{"compound": "CO2", "space_group": "P42/mnm", "system": "at 6 GPa", "method": "HSE06+D3", "calculated band gap [eV]": 8.55}
{"compound": "Na2CsNbO4", "space_group": "I-42m", "method": "GAM", "formation energy [eV per atom]": -1.97}